DFT results

1. SnSiO4 (I41/amd), (110) surface, 9.3 Å film: DFT-PBE average distance from each atom to its closest neighbor 1.742 angstrom, height difference between the highest and lowest nuclei in the film 8.948 angstrom, separation of the closest pair of atoms 1.652 angstrom